4H-carborundum (space group P6_3mc), W at an interstitial site (W_i), 4H polytype, charge +4, atom: C with 1 W at 1.87 Å and 3 Si at 1.89 to 2.06 Å, 1.9 Å from the defect
functional: r2SCAN meta-GGA
QTAIM atomic charge of C in the ground state: -1.91 e
shift in the QTAIM atomic charge of C from its value in the defect-free crystal: 0.82 e

hafnium zirconate (HfZrO4) (space group Pc), La on the Zr site (LaZr), spin state with total moment 3 μB for defect charge +2 and 2 μB for defect charge +1
functional: HISS
remark: the same atoms are lower as another defect; the spin is unsure; such values missed their lab check
vertical photoluminescence energy for electron capture at charge +2: 4.05 eV

indium monophosphide (InP) (space group F-43m), interstitial Li at the coherent twin boundary on (111), rotation-related twin domains, q = +1, E − E_bulk, with E_bulk at its most stable bulk site on the polar boundary's lower-energy side
functional: PBEsol on rescaled r2SCAN geometries (VASP)
remark: not checked against measurements; uncertain by about 0.005 eV from the potential step across the fault
site energy at 3.0 Å from the fault center toward the anion face, next to 4 P: 0.005 eV
site energy at 3.9 Å from the fault center toward the cation face, next to 4 P: -0.005 eV

Al2La (space group Fd-3m), vacancy–N defect pair (V_Al–N_i)
functional: RPBE
remark: not checked against measurements
formation energy relative to the most stable N site in the extreme Al-rich limit, where a native defect has zero formation energy: 1.73 eV
formation energy relative to the most stable N site in the extreme La-rich limit, where a native defect has zero formation energy: 0.59 eV
formation energy above that of the most favorable N site, for chemical potentials at the middle of their allowed range: 1.16 eV

subsurface interstitial O under the Cu(111) surface, the most weakly bound atom of an adsorbed layer of 9.9 O atoms/nm² (5 per cell), with the others left on the surface, most stable site up to 2.15 Å deep
functional: BEEF-vdW on rescaled rev-vdW-DF2 geometries
remark: the same calculation in rev-vdW-DF2 missed its lab check on pure metals; the layer reconstructs the surface, and other reconstructions may be lower; a host atom moved far off its site; metastable, as a structure with a displaced host atom lies lower; reference state: metastable, as a structure with a displaced host atom lies over 1 eV lower
energy difference ΔE with respect to O at the surface adsorption site: -0.59 eV

bilayer of H-MoSTe (Te-Mo-S from the bottom) on H-MoSTe (S-Mo-Te from the bottom) in AbA BcB stacking, sites labeled bottom to top, uppercase for anions and lowercase for cations
functional: rev-vdW-DF2 with spin-orbit coupling
remark: not checked against measurements
Γ-point valence band edge referenced to the upper vacuum level: -6.107 eV
proportion of the valence-band-edge state localised in layer 1 from the bottom: 39 %
proportion of the valence-band-edge state localised in layer 2 from the bottom: 61 %
energy of the conduction band bottom at 0.59 of the Γ-to-K line with the top-side vacuum level set to zero: -5.186 eV
proportion of the conduction-band-edge state localised in layer 1 from the bottom: 58 %
proportion of the conduction-band-edge state localised in layer 2 from the bottom: 42 %

amorphous indium gallium zinc oxide with an atomic ratio of In:Ga:Zn = 3:1:1, O atom (bonded to 2 In and 2 Zn; to 2 In, 1 Ga and 2 Zn without the defect; 2.66 Å from the defect) at an O vacancy (charge +2; the missing O was bonded to 2 In and 2 Zn; nearest metals Zn at 2.2 Å, In at 2.5 Å, Zn at 2.6 Å, In at 2.7 Å and Zn at 3.6 Å)
functional: r2SCAN meta-GGA
remark: not checked against measurements; a learned potential made the glass; without the cell's charged background, about 0.2 eV higher per unit of positive charge; with the core hole its sign may differ
O 1s binding energy shift in the initial-state approximation, relative to the O mean in the pristine film: 0.15 eV
O 1s BE shift (initial state only, same atom, defective minus pristine): 0.35 eV

monoclinic gallium sesquioxide, Fe–C defect pair (FeGa–CO), charge +3, spin 2, on the Ga site with 6 O at a mean 2.00 Å and the O site with 3 Ga at a mean 1.87 Å, about Cs symmetry, nucleus: Fe with 3 O at 1.97 to 2.15 Å and 1 C at 2.49 Å, part of the defect and with the most spin
functional: HSE06 hybrid DFT
remark: transition-metal guests' couplings missed their lab check; the orbital term is left out, and may be large
⁵⁷Fe hyperfine principal value of smallest magnitude: 3.07 MHz
⁵⁷Fe hyperfine coupling constant A2 (principal values A1, A2, A3 in order of magnitude): -14.5 MHz
largest-magnitude principal value of the ⁵⁷Fe hyperfine tensor: -15.9 MHz
core contribution to A_iso(⁵⁷Fe): -30.1 MHz

hydroxylated monoclinic HfO2(-111), with 2.3 terminal OH and 2.3 bridging OH per nm², surface Hf atom (bonded to 6 O, and to Br of the adsorbate; 1.9 Å below the adsorbate-free surface's top heavy atom) beside intact adsorbed Br2, coverage 0.76 per nm²
functional: r2SCAN on r2SCAN+rVV10 geometries
Q_Bader of Hf (ground state): 2.63 e
Bader atomic charge q(Hf) in the core-hole final state, hole charge counted: 2.75 e

reactant complex (RC) of the protolysis Ti(CH3O)I3(g) + CH3OH(g) → Ti(CH3O)2I2(g) + HI(g), 2S+1 = 1
functional: r2SCAN-D4//ωB97X-D3(BJ)
remark: not checked against measurements
ΔH(298 K) relative to separated reactants: -54.7 kJ mol⁻¹

beta-trisilicon tetranitride (space group P6_3/m), Si–B defect pair (SiN–BSi), N site with 3 Si ligands, mean bond length 1.73 Å, net spin moment 1 μB when the charge is -1 and 0 μB when it is -2, metastable geometry at charge -2
functional: r2SCAN meta-GGA
remark: one charge is never the lowest (negative U); the same atoms are lower as another defect
offset ΔQ of the potential energy curve minima for charge states -1 and -2: 1.00 amu^½ Å
maximum atomic displacement between charge states -1 and -2: 0.14 Å

monoclinic zirconium(IV) oxide, Pb on the Zr site (PbZr), charge +1, spin 1/2, about C1 symmetry, nucleus: O with 2 Zr at 2.08 to 2.13 Å, 1 O at 2.31 Å and 1 Pb at 2.49 Å, with the most spin
functional: r2SCAN on HSE06 geometries
¹⁷O quadrupole coupling constant: -9.34 MHz
∫(ρ↑ − ρ↓) dV over the atom's Voronoi cell: 0.502 electrons

F-covered W(100) at a coverage of 7.5 F atoms/nm², starting from the clean surface, reaction 1/2 F2(g) → F(surface), 0.80 nm² supercell
functional: r2SCAN+rVV10
remark: this method missed its lab check; r2SCAN+rVV10's magnetism here may be an artefact
mean reaction energy between zero coverage and this coverage: -4.80 eV
ΔEr averaged over the coverage interval starting at 5.0 nm⁻² and ending at this coverage: -4.82 eV

gas-phase ligand exchange Cu(acac)2 + Al(CH3)3 → Cu(acac)(CH3) + Al(acac)(CH3)2, acac: acetylacetonate
functional: ωB97X-D3(BJ)
ΔS of reaction at 1 bar and 298 K: 12.8 J/(mol K)
ZPE contribution to the enthalpy of reaction: 2.9 kJ mol⁻¹

gaseous GaMe2(NC4H8), name: dimethyl(pyrrolidino)gallium
functional: binary-encounter-Bethe (BEB) theory on G0W0 levels//ωB97X-D3(BJ)
remark: this method missed its lab check
maximum total ionisation cross section by electron impact: 23.4 Å²

amorphous indium gallium zinc oxide with an atomic ratio of In:Ga:Zn = 3:2:1, In atom (bonded to 5 O; 3.83 Å from the defect) at interstitial H (charge -1; as H on metal; nearest metals Ga at 1.5 Å, In at 2.3 Å, Ga at 3.4 Å, Ga at 3.7 Å and Zn at 3.8 Å)
functional: r2SCAN meta-GGA
remark: such values missed their lab check, which had only other elements; a learned potential made the glass; usually not the lowest form at this charge; includes a lasting rearrangement of the glass
C_Q(¹¹⁵In): -208 MHz
EFG asymmetry parameter η: 0.89

amorphous In-Zn mixed oxide with a molar In-to-Zn ratio of 1:3, O atom (bonded to 2 In and 1 Zn; 2.14 Å from the defect) at an O vacancy (charge +2; the missing O was bonded to 1 In and 3 Zn; nearest metals Zn at 2.3 Å, Zn at 2.3 Å, Zn at 2.5 Å, In at 2.5 Å and Zn at 3.1 Å)
functional: r2SCAN meta-GGA
remark: such values missed their lab check; a learned potential made the glass; includes a lasting rearrangement of the glass
nuclear quadrupole coupling constant C_Q of ¹⁷O: 3.83 MHz
EFG asymmetry parameter η: 0.70

amorphous In-Ga-Zn oxide (In:Ga:Zn = 5:1:3), Zn atom (bonded to 4 O at 1.91 to 2.12 Å), defect-free, quenched sample 6
functional: LAK on r2SCAN geometries
remark: such values missed their lab check; a learned potential made the glass
zinc-67 quadrupolar coupling C_Q: 26.4 MHz

wurtzite gallium mononitride, Sc–F defect pair (ScGa–FN), energetically preferred configuration in each charge state
functional: r2SCAN meta-GGA
remark: not checked against measurements
relaxation volume ΔV_rel of the 0 charge state: 9.6 Å^3
slope of the defect formation energy versus biaxial strain in the (001) plane (tensile positive) for charge state 0: -117 meV/%
strain derivative of the defect formation energy for uniaxial stress along [100] (tensile strain positive), charge state 0, minimum over defect orientations: -54 meV/%
strain sensitivity of the defect formation energy under [100] uniaxial tensile stress, signed maximum over orientations (q = 0): -32 meV/%

the reaction Cu(hfac)(cod)* → Cu(CF3C(O)CC(CF3)O)(cod)* + H* on Al-terminated θ-CuAl2(001) precovered with 1.6 hfac per nm², 1.83 nm² cell, cod: 1,5-cyclooctadiene, hfac: hexafluoroacetylacetonate
functional: harmonic transition-state theory on rev-vdW-DF2
remark: this method missed its lab check on clean surfaces' barriers; the surface itself rearranges; the layer rearranges into a higher form than its reference, and a lower one may exist; an adsorbed state may be short-lived; it may split as it lands; may be too fast, as any rise to the separated fragments isn't counted
base-10 logarithm of the forward reaction rate constant in s⁻¹ at 200 °C: -7.8
base-10 logarithm of the forward reaction rate constant in s⁻¹ at 300 °C: -4.1
base-10 logarithm of the forward reaction rate constant in s⁻¹ at 400 °C: -1.5

aqueous-phase scission of the titanium–oxygen bond in TiF3-OTi(OH)3 (a molecular model for TiO2) by HCl, route starting with metal binding of the new group, in 1 M pre-associated etchant with 3 extra explicit solvent waters
functional: LC-ωPBE-D3(BJ)/SMD//B3LYP-D4
remark: this method missed its lab check; includes the metal's uptake of water; the metal may hold too few waters; forms with a further bridge, which can be much lower, were left out
Gibbs energy change ΔG for forming the prereaction complex from the separated reactants at 25 °C: -45.1 kJ mol⁻¹
first transition-state free energy referenced to the reactants at infinite separation (titanium–chlorine bond formation, 25 °C): -20.2 kJ mol⁻¹
Gibbs free energy of the first intermediate (bond intact, new non-water ligand on the metal) relative to the separated reactants at 25 °C: -50.7 kJ mol⁻¹
free energy of the hydrogen-transfer transition state TS2 with respect to the isolated reactants at 25 °C: -3.9 kJ mol⁻¹
G_rel of the 3rd TS (Ti-O bond-breaking step, T = 25 °C, zero at isolated reactants): 11.5 kJ mol⁻¹

molecule of O2 occupying an interstice in an amorphous oxide of In and Ga in the atomic ratio 1:5, adjacent to a void, where the 0 charge state is a spin-triplet O2 molecule with one O coordinated to In at 2.55 Å and the other to no cation, EF at the conduction band edge, with respect to gaseous O2
functional: HISS
remark: a learned potential made the glass; not checked against measurements, and a related check on crystals missed; without dispersion; one site in one model
defect formation energy E^f[X^q] for q = -1: -0.21 eV
defect formation energy E^f[X^q] for q = -2: -1.44 eV

interstitially incorporated Ni in amorphous Si4O5N2, charge state +1, EF at midgap, averaged over the lowest-energy site of each cell
functional: HSE06 on r2SCAN geometries
remark: not checked against measurements; a learned potential made the glass
solution energy with a gas-phase Ni atom as reference: -2.41 eV

reaction CH4* → CH3* + H* on Ru/Si-terminated CsCl-type RuSi(110) precovered with 8.2 CH3 per nm², supercell area of 0.97 nm²
functional: r2SCAN+rVV10//rev-vdW-DF2
remark: the same calculation in rev-vdW-DF2 missed its lab check on clean surfaces' barriers; the surface itself rearranges; the layer rearranges into a higher form than its reference, and a lower one may exist; the barrier may be too high, as the path starts above the reactants' lowest state
ETS − E(separately adsorbed products): 0.30 eV

V_O defect in amorphous Sn-Zn oxide, Sn/Zn = 1/2, O site with 1 Sn + 3 Zn neighbours, averaged over 6 sites, EF = CBM, ½O2 reference
functional: HSE06 hybrid DFT
remark: a learned potential made the glass; not checked against measurements
defect formation energy E^f[X^q] for q = +2: 3.39 eV

gallium monophosphide (GaP) (space group P6_3mc), WZ, [0001] tension, other σij = 0
functional: RPBE
remark: not checked against measurements
engineering strain at the peak of the tensile stress–strain curve: 13.8 %

the reaction Al(CH3)2F* → Al(CH3)F* + CH3* on Al/Ru-terminated RuAl(110)
functional: r2SCAN+rVV10//rev-vdW-DF2
remark: the same calculation in rev-vdW-DF2 missed its lab check; the slab's lower magnetic state isn't used
barrier height from the adsorbed reactant to the transition state: 0.02 eV
Ea,app (from the gas-phase reactant): -2.06 eV

α-aluminum(III) oxide, vacancy–Ca defect pair (VO–CaAl), charge +2, spin 1/2, about C1 symmetry, nucleus: Al with 6 O at 1.83 to 1.97 Å, 1.89 Å from the atom with the most spin
functional: PBEsol on HSE06 geometries
remark: the isotropic part lacks core polarization
²⁷Al isotropic hyperfine coupling constant: -17.4 MHz
²⁷Al dipolar hyperfine coupling b (A∥ = a_iso + 2b): 0.55 MHz

SiH3SiH2 adsorbed on Mo(321) with a precoverage of 3.6 N(CH3)2 nm⁻², supercell area of 1.11 nm²
functional: r2SCAN+rVV10//rev-vdW-DF2
remark: the same calculation in rev-vdW-DF2 missed its lab check on clean surfaces; an adsorbed state may be short-lived
formation energy w.r.t. SiH4(g) + H2(g): -1.00 eV

breaking of the silicon–oxygen bond of Si(OSiH3)2(OH)-OH, a cluster mimicking SiO2, by the F⁻ anion with the NH4⁺ cation in water, explicit solvation by 3 extra waters, 1 molar etchant in preassociated form, associative channel
functional: ωB97M-V/SMD//B3LYP-D4
remark: this method missed its lab check
ΔG‡(25 °C, largest rise from reactants or any earlier minimum): 61.0 kJ mol⁻¹
log10(k_Eyring/s⁻¹) per bond at 25 °C with 1 mol/L pre-associated etchant: 2.1

AbA–BcB–CaC–BcB–CaC–BcB-stacked 6-layer WSe2 slab, sites labeled bottom to top, uppercase for anions and lowercase for cations
functional: optB86b-vdW
remark: not checked against measurements; sensitive to the choice of valence shells
interlayer E_bind (per interface): 24.85 meV Å⁻²

gaseous La2(C4H14NSi2)6 in the saturated vapor over solid La2(C4H14NSi2)6 (C4H14NSi2 has SMILES C[SiH](C)[N-][SiH](C)C), molecular crystal, space group P-1, 2 formula units per primitive cell
functional: PBE0-D4//rev-vdW-DF2
remark: the same calculation in rev-vdW-DF2 missed its lab check on differences between like compounds; melting and decomposition are ignored; this method overstates metal-organics' vapor pressures, on average over tenfold
mole fraction at the temperature giving a vapor pressure of 1 Torr: 0.0012